First-principles data

r²SCAN run on Cd3Pb9S2Se4Te6 [C2/m] finished: formation energy = -0.6 eV per atom
PBEsol+D3 run on HgPbSe2 [R3m], free-standing 2D crystal, thickness 1 layer (remark: doubtful: it includes the strain energy of another functional's geometry) finished: formation energy = 0.0 eV per atom